DFT results

formula & symmetry & case & functional & remark & ε(+1/0) − E$_{VBM}$,bulk at the core [eV] & (+3/+2) transition level above the bulk valence band maximum for the defect in bulk material [eV] & (+2/+1) transition level above the bulk valence band maximum for the defect in bulk material [eV] \\
\hline
SiC & F$\bar{4}$3m, #216 & B_i at the Si-terminated core of the Lomer dislocation, Burgers vector 1/2⟨110⟩, line along ⟨110⟩, glide plane (001), core structure: 5/7 ring, one defect per 12.3 Å of line & r²SCAN & not checked against measurements; the crystal between the cell's cores is strongly sheared & 1.41 & 0.91 & 1.19 \\